DFT results

## 2H-WSe2 (P63/mmc) with Re on 12.5% of the W sites (2.0×10²¹ cm⁻³), bulk layered crystal, periodic array of neutral dopants, at the undoped r2SCAN+rVV10 lattice, site symmetry mm2, no spin-orbit coupling
HSE06 on r2SCAN+rVV10 geometries results
remark: not checked against measurements; another form is close in energy, and other methods may prefer it; unreliable, as the coarse k-mesh may polarize the carriers falsely; its carriers are neither clearly free nor bound
minority-minus-majority spin splitting of the valence band maximum (VBM): 0.053 eV

## 3C-SiC (space group F-43m) doped with 1.8×10²¹ cm⁻³ In occupying 3.7% of the C sites, periodically repeated neutral dopants, lattice constants fixed at the undoped r2SCAN values, no SOC
HSE06 on r2SCAN geometries results
remark: not checked against measurements; unreliable, as the coarse k-mesh may polarize the carriers falsely; dopant states pin the Fermi level, so the carrier count is an estimate
minority-minus-majority spin splitting of the valence band maximum (VBM): 0.021 eV
minority-minus-majority spin splitting of the conduction band minimum (CBM): 0.131 eV

## heavily zirconium-doped GaN (P63mc, 6.25% of the gallium replaced, 2.7×10²¹ dopant atoms/cm³), periodically repeated neutral dopants, lattice constants fixed at the undoped r2SCAN values, no SOC
HSE06 on r2SCAN geometries results
remark: not checked against measurements; unreliable, as the coarse k-mesh may polarize the carriers falsely; dopant states pin the Fermi level, so the carrier count is an estimate
minority-minus-majority spin splitting of the valence band maximum (VBM): 0.012 eV
minority-minus-majority spin splitting of the conduction band minimum (CBM): 0.095 eV